Computed values

* Rh4Zn2InSn (space group P4/mmm): r2SCAN shortest Rh–Sn bond length 2.67 angstrom, shortest Rh–Zn bond length 2.67 angstrom, shortest Rh–In bond length 2.70 angstrom
* K3In3SnBr8 (space group R-3m): r²SCAN+rVV10 shifted to the HSE06 gap static index of refraction (electronic only) 1.96, electronic dielectric constant 3.84, n(589 nm) 2.05, Δn (long-wavelength limit) 0.011, birefringence (λ = 589 nm) 0.012, constringence 14
* Y2Pt4Al3Si (space group P-4m2): r2SCAN Drude plasma energy ħΩ_p 3.87 eV, √⟨v_F²⟩ 5.71 ×10⁵ m/s, resistivity–mean free path product (ρλ) 19.0 ×10⁻¹⁶ Ω m², lowest free-carrier plasma energy 2.35 eV, ωp,max 4.44 eV, best-axis ρλ 14.3 ×10⁻¹⁶ Ω m²
* HfTiRuIr (space group F-43m): r2SCAN m(Hf) -0.03 μB, m(Ru) 0.39 μB, m(Ir) 0.21 μB
* Rb2BaAcF8 (space group I-4m2): r2SCAN net spin moment 0.08 μB per atom
* GeTe2O6 (space group C2/c): HSE06 calculated bandgap energy 4.75 eV
* RbGeIBr2 (space group P21/m): r²SCAN+rVV10 occupied I 5p band centre relative to the VBM -1.09 eV, occupation n_4p per Br atom 5.4, occupied Br 4p band centre relative to the VBM -1.85 eV
* La3RhPd (space group P21/c): r2SCAN average La Bader charge 1.16 e, average Rh Bader charge -1.85 e, average Pd Bader charge -1.61 e
* C6H8O5 (space group P2/c): HSE06 calculated minimum direct energy gap 4.15 eV, calculated energy gap including spin-orbit interaction 3.90 eV
* MnIr8 (space group I4/mmm): r2SCAN atomic volume 14.1 Å3/atom
* marcasite-type OsTe2: r2SCAN conduction-band effective mass 0.43 m_e
* C6H2N10O10 (space group P21/c): r²SCAN+rVV10 ΔE_hull 894 meV/atom, E_coh per atom 4.46 eV atom⁻¹, density ρ 1.97 g cm⁻³
* PdTiTeO6 (space group P-31c): r2SCAN magnitude of the Pd spin magnetic moment with spin-orbit coupling 1.34 μB
* C6H5HgN5S2 (space group C2/c): r²SCAN+rVV10 ΔE_hull 239 meV/atom, E_coh per atom 4.61 eV atom⁻¹, density ρ 2.68 g cm⁻³, ΔHf (incl. SOC) 0.060 eV atom⁻¹
* RbLiCd2Cl6 (space group C2/c): r²SCAN+rVV10 average Bader volume of Rb 26.4 Å³, average Bader volume of Li 3.6 Å³, average Bader volume of Cd 20.1 Å³, average Bader volume of Cl 35.0 Å³
* Mn2Cu3Sb4 (space group P63/mmc): r2SCAN average Mn Bader charge 0.50 e, average Cu Bader charge 0.01 e, average Sb Bader charge -0.25 e
* EuCuTeF (space group P4/nmm): r2SCAN electric field gradient (EFG) Vzz at europium nuclei 5.44 ×10²¹ V/m², asymmetry parameter of the electric field gradient at Eu 0.00, magnitude of the Eu quadrupole coupling constant 119 MHz, highest nuclear quadrupole resonance frequency of europium 35.6 MHz, electric field gradient (EFG) Vzz at copper nuclei -0.49 ×10²¹ V/m², asymmetry parameter of the electric field gradient at Cu 0.00
* Y4Ir2Ag (space group R-3m): r2SCAN occupation n_4d per Y atom 2.1, EF-referenced center of mass of the occupied Y 4d partial DOS -2.26 eV, occupation n_5d per Ir atom 8.1, EF-referenced center of mass of the occupied Ir 5d partial DOS -2.62 eV, occupation n_4d per Ag atom 9.7, EF-referenced center of mass of the occupied Ag 4d partial DOS -5.63 eV
* TiVMn2 (space group Fm-3m): r2SCAN Drude plasma energy ħΩ_p 4.93 eV, √⟨v_F²⟩ 4.29 ×10⁵ m/s, resistivity–mean free path product (ρλ) 9.70 ×10⁻¹⁶ Ω m², degree of transport spin polarisation -40 %
* Ca4FeO5 (space group C2/m): HSE06 largest unsigned sphere-projected magnetic moment among iron sites 3.48 μB
* TiAuAl (space group F-43m): r2SCAN K0 131 GPa
* Ag5AuZn6 (space group Immm): r2SCAN wavelength of the dip in reflectivity 470 nm, minimum reflectance of the dip 57 %
* Ni6RhZn (space group Fmmm): r2SCAN interband imaginary permittivity ε″ at 0.5 eV 110, interband imaginary permittivity ε″ at 0.75 eV 82, interband imaginary permittivity ε″ at 1 eV 57, interband imaginary permittivity ε″ at 1.25 eV 43, interband imaginary permittivity ε″ at 1.5 eV 30, interband imaginary permittivity ε″ at 2 eV 21
* CaAgPO4 (space group Cmcm): r2SCAN elastic shear modulus 42.4 GPa, elastic modulus 112 GPa, lateral contraction ratio ν 0.32, density ρ 4.49 g cm⁻³, B 103 GPa, elastic anisotropy index Aᵁ 0.32